First-principles data

## high-temperature La<sub>2</sub>WO<sub>6</sub> (010) surface
r2SCAN meta-GGA results
ionization potential: 6.49 eV

## ZnAlAsS (space group R3m), (11-20) surface
r2SCAN meta-GGA results
ionization potential: 5.75 eV